Calculated properties

Compound & Space group & System & Theory & Remark & Result \\
\hline
Co$_4$WTi & F$\bar{4}$3m & -3% uniaxial strain along [110], other dimensions held & GGA-PBE & - & total magnetic moment per atom 0.23 μ_B/atom \\
SiZr$_2$GeO$_8$ & P$\bar{4}$m2 & - & GGA-PBE & - & electron band mass 0.31 m_0 \\
CrRb$_3$Br$_6$ & I4/mmm & at 8 GPa & GGA-PBEsol & - & total magnetic moment per atom 0.30 μ_B/atom \\
Co$_8$MoNb$_2$Ta & R3m & - & GGA-PBEsol & - & mean atomic volume 12.1 Å³ per atom \\
RuSb$_4$ & P$\bar{1}$ & - & GGA-PBEsol & - & mean atomic volume 25.2 Å³ per atom \\
K3S2O & P3 & - & PBE0@PBE & - & computed VBM–CBM gap 3.46 eV \\
VTi$_3$HfN$_5$ & Cm & +2% biaxial strain in the (100) plane & LAK & - & computed VBM–CBM gap 0.00 eV \\
NbMoSe4 & Pmma & at 2 GPa & DFT-LDA & doubtful & density of states within about 0.4 eV of the Fermi energy 0.510 states/eV per atom \\